compound, symmetry, experiment, theory, rigidity modulus [GPa], Young's modulus of elasticity [GPa]
rhombohedral Rb4CdW2O6F6, R-3m, -, r2SCAN+rVV10, 13, 34
monoclinic yttrium pyrogermanate (Y2Ge2O7), C2/m, -, DFT-r2SCAN, 50, 133
tetragonal K2PdSi5S12, P4/mbm, -, DFT-r2SCAN, 9, 21
triclinic Ba4Ni4CrO3(PO4)(P2O7)3, P1, -, r2SCAN+U, 34, 86
Rb4Ag13, R-3m, -, r2SCAN+rVV10, 14, 37
monoclinic Na11V4O16, Pm, -, r2SCAN+U, 14, 37
TcTe7S4O28, P1, -, r2SCAN+rVV10, 22, 54
orthorhombic Cs4Zn3F10, Cmce, -, DFT-r2SCAN, 16, 42
pseudowollastonite-type strontium metasilicate, -, -, DFT-r2SCAN, 44, 113
cubic ZrO2, Fm-3m, "Young's modulus = 200 GPa (cubic, ceramic, 293 K); ZrO2 (phase not stated): shear modulus = 95 GPa (ceramic, 298 K, dense, CaO-stabilised)", DFT-r2SCAN, 116, 302
orthorhombic LiC5, Cmmm, -, DFT-r2SCAN, 123, 295
orthorhombic Re3InAs5Te, Fmm2, -, r2SCAN+rVV10, 103, 255
monoclinic Cu2ZnSnTe2Se2, C2, -, r2SCAN+rVV10, 25, 66
rhombohedral ScHf2NbCo8, R3m, -, DFT-r2SCAN, 80, 209
Ga12O17S, Cm, -, DFT-r2SCAN, 75, 197
orthorhombic Mo2TcGe3Si3, Pnma, -, DFT-r2SCAN, 121, 299
trigonal GeSb2O6, P312, -, r2SCAN+D4, 65, 167
orthorhombic Co5Ni3, Cmmm, -, DFT-r2SCAN, 73, 197
BaSrCa5Bi2SiO6, Cmcm, -, DFT-PBEsol, 31, 79
NbMnSi, P-62m, -, DFT-r2SCAN, 109, 267
trigonal Li2Ca2Sn2Te5, P-3m1, -, DFT-r2SCAN, 22, 56
cubic La7Nb, Fm-3m, -, DFT (LDA), 19, 49
orthorhombic PbY2O5, Pnma, -, DFT-r2SCAN, 64, 168
cubic Ni3IrO4, Pm-3m, -, DFT-r2SCAN, 45, 125
orthorhombic K3NaC24, Pmm2, -, DFT-r2SCAN, 80, 194
tetragonal La4MgBi2, I-42d, -, DFT-r2SCAN, 17, 45
Sc2S3, P-1, -, DFT-r2SCAN, 41, 103
tetragonal MnPd15S16, I-4, -, DFT-r2SCAN, 33, 90
tetragonal Ga2AlN3, I-4m2, -, r2SCAN+rVV10, 118, 297
rhombohedral Cs3Ga13As10, R-3, -, r2SCAN+rVV10, 42, 101
monoclinic Ta5SbSe3, Cm, -, r2SCAN+rVV10, 70, 179
cubic ZrRe24Ga4, I-43m, -, DFT-r2SCAN, 82, 226